Calculated properties

Calculations on berndtite (tin disulfide) in P-3m1 (+2.4% [0001]/[11-20] shear strain) with DD-r2SCANH yield a theoretical VBM–CBM gap of 2.5 eV. Experimentally, unstrained SnS2 (P-3m1) has a band gap of 2.2 eV (298 K, direct).
Calculations on monoclinic SnSc2Se4 in C2/m with DFT-r2SCAN (remark: doubtful) yield a ⟨ε_∞⟩ of 9.976 and a static refractive index n(0) averaged over directions of 3.159.